DFT results

We ran r²SCAN on Rb2BiF7 in C2/c, No. 15 and found that its V/N is 17 Å^3/atom.
When LaMg4Ni in Pmma is calculated with r²SCAN, the V/N is 23 Å^3/atom.